Simulation summary

1. Mg6Ti2NbPb3 in C2/m: r2SCAN+rVV10 cell volume per atom 20.3 Å^3/atom
2. BaAg2SiS2Te2 in C2, no. 5, (001) in-plane biaxial strain of +0.8%: HSE computed bandgap 1.73 eV
3. Lu2HfO5 in Cmcm, no. 63: PET-MAD-S 1.6 (machine-learned potential) bulk modulus B_0 149 GPa
4. Zr6InZn in Pm-3, no. 200: SevenNet-l3i5 (machine-learned potential) (remark: without LO-TO splitting) highest-frequency Γ mode without LO–TO splitting 167 cm-1
5. SrRuHgH6 in R3m, no. 160: AM05 formation energy per atom -0.31 eV per atom
6. Ba2CaSe3 in P-3m1, no. 164: SevenNet-l3i5 (machine-learned potential) cell volume per atom 33.6 Å^3/atom
7. CdLaAg2 in R-3m, no. 166: TPSS cell volume per atom 23.3 Å^3/atom
8. AsS2 in C2: rVV10 lowest optical phonon frequency at Γ (imaginary shown as negative) 32.10 cm-1
9. Ba4SbICl4 in Cm, no. 8, uniaxial [010] strain of +1.5%: GGA-PBEsol cell volume per atom 37.3 Å^3/atom
10. IrRuGe4 in P4/mmm, no. 123: MACE-MPA-0 (machine-learned potential) cell volume per atom 17.3 Å^3/atom
11. Mo2RhCo in Pmmm, no. 47: r²SCAN density of electronic states g(E) within roughly 0.2 eV on either side of the Fermi level 0.571 states/eV per atom, mean Fermi velocity ⟨v_F⟩ 5.223 10⁵ m/s
12. GaO (gallium monoxide) in Immm, no. 71, (001) biaxial strain, ε_∥ = +4.5%, ε_⊥ = 0: GGA-PBEsol strain energy per atom 39.65 meV per atom, mean in-plane stress σ_∥ (positive = tensile) 10.38 GPa